## tungsten diselenide (WSe$_2$), tungsten recoil atom, 2H, atom with 6 Se neighbours, 150-atom supercell, 0 K, lattice constants from r2SCAN+rVV10, PKA direction ≈3° from [$\bar{1}$010], 38° from the direction to a bonded neighbour, path passing 1.6 Å from the W atom 2.9 Å along it, one MD run with a 42.8 eV PKA
r2SCAN molecular dynamics results
residual Se vacancy count: 0.00
residual W vacancy count: 1
number of displaced atoms remaining (interstitial, off-site or antisite): 2
number of same-species replacements: 0.00
final PKA displacement: 3.2 Å